| Compound | Symmetry | Case | Theory | E_vac − E_CBM [eV] |
|---|---|---|---|---|
| As2FeInO8(110) | I-4m2 | outermost layer 2 O, subsurface FeAs, from the bulk band edges | hybrid DFT (HSE06) | 5.83 |
| HfO5Te(001) | C2/c | outermost layer a half-occupied layer of Te, subsurface O, from the bulk band edges | DFT (r2SCAN) | 4.35 |
| Li3As | P63/mmc | (10-10) surface, ending in half a plane of Li over Li2As, from the bulk band edges | hybrid DFT (HSE06) | 2.07 |
| MgZn4S5 | P3m1 | (10-10) surface, ending in Mg2Zn3S5 over Zn5S5, from the bulk band edges | DFT (r2SCAN) | 3.26 |
| Ga2H12N3O12P3(110) | C2/c | outermost layer HO, subsurface HO and N2H2P, from the bulk band edges | DFT (r2SCAN) | 1.65 |
| GeIrMnTi(111) | F-43m | outermost layer Mn, subsurface Ge, from the bulk band edges | DFT (r2SCAN) | 2.85 |
| Ge2Nb2Ru3(01-15) | R3m | outermost layer Ge, subsurface Ru and Nb, from the bulk band edges | hybrid DFT (HSE06) | 3.96 |
| CoF2 | Fm-3m | (331) surface, ending in half a plane of F over half a plane of Co, half a plane of F and F, from the bulk band edges | hybrid DFT (HSE06) | 2.11 |
| CaO8V3(001) | C2/m | outermost layer a half-occupied layer of Ca, subsurface O, from the bulk band edges | hybrid DFT (HSE06) | 3.82 |
| Ca3CuIrO6(110) | C2/c | outermost layer O, subsurface Ca, from the bulk band edges | hybrid DFT (HSE06) | 2.98 |
| huanzalaite (MgO4W) | - | (011) surface plane, outermost layer O, subsurface Mg, from the bulk band edges | DFT (r2SCAN) | 2.83 |
| Ba4ZrO6 | R-3c | (01-12) surface, ending in half a plane of Ba over O, from the bulk band edges | DFT (r2SCAN) | -0.49 |
| Mg2S8TiY3(10-11) | R-3m | outermost layer a half-occupied layer of Y, subsurface Mg, from the bulk band edges | hybrid DFT (HSE06) | 2.94 |
| MoRb2S4(100) | Pnma | outermost layer S, subsurface Rb, from the bulk band edges | hybrid DFT (HSE06) | 3.32 |
| H8K2N4Zn(110) | P-1 | outermost layer 2 H, subsurface H, from the bulk band edges | DFT (r2SCAN) | 1.15 |
| monoclinic wolframite-type CuWO4 | P2/c | (011) surface, ending in O over Cu, from the bulk band edges | DFT (r2SCAN) | 5.33 |